Simulation summary

## C, F substituting for C in a sheet, 1 in 32
HSE06 results
cell spin magnetic moment: 1 μB
maximum local spin moment: 0.197 μB

## P, germanium substitutional (Ge_P) in a sheet, 1/32 substitution
r²SCAN results
cell spin magnetic moment: 1 μB
maximum local spin moment: 0.232 μB

## Ga3InSe3S (P3m1), substitutional cadmium impurity at the indium site (Cd_In), 1 in every 4, with +2% equibiaxial strain parallel to (0001) in the ordered crystal's frame
B3LYP results
remark: doubtful
cell spin magnetic moment: 0.500 μB
maximum local spin moment: 0.043 μB

## La2FeAlO6 (R-3), Hg substituting for Al, 1 in 4
PBEsol results
cell spin magnetic moment: 13 μB
maximum local spin moment: 3.256 μB

## Ge3Si3N8 (P-6), In substituting for Si, 1 in 6
HSE06+D3(BJ) results
remark: doubtful
cell spin magnetic moment: 0.999 μB

## GaInPAs (R3m), neutral vacant gallium site (Va_Ga), 28 atoms/cell
WC results
remark: doubtful
cell spin magnetic moment: 0.000 μB
maximum local spin moment: 0.000 μB

## GeSb2Se4, substitutional arsenic impurity at the selenium site (As_Se) (next to 3 Sb) in a sheet, +2.4% in-plane biaxial strain, 25% As doping
r²SCAN results
remark: doubtful
cell spin magnetic moment: 0.210 μB
maximum local spin moment: 0.033 μB

## Ga2Al2SiO8 (Cm), Hg substituting for Al (6-fold site), 1 in 4
PBE results
remark: doubtful
cell spin magnetic moment: 0.499 μB
maximum local spin moment: 0.114 μB

## Sn4PbSeTe4 (Fmm2), substitutional bismuth impurity at the tellurium site (Bi_Te) (site 2 of 4), 1/12 substitution
revPBE results
remark: doubtful
cell spin magnetic moment: 0.347 μB
maximum local spin moment: 0.099 μB

## stishovite (SiO2), substitutional nitrogen impurity at the oxygen site (N_O), 12.5% N-doped
LDA results
remark: doubtful: the moment doesn't fit the electron count, so bands are partly filled on this k-mesh
cell spin magnetic moment: 0.875 μB
maximum local spin moment: 0.469 μB

## ScInAlN3 (P3m1), neutral Al vacancy, 24-atom cell
PBE results
remark: doubtful: the moment doesn't fit the electron count, so bands are partly filled on this k-mesh
cell spin magnetic moment: 1.536 μB
maximum local spin moment: 0.168 μB

## open-framework Si (Si24) (Cmcm), neutral silicon vacancy (Va_Si) (site 1 of 3), 36 atoms/cell
PW91 results
remark: doubtful
cell spin magnetic moment: 0.475 μB
maximum local spin moment: 0.171 μB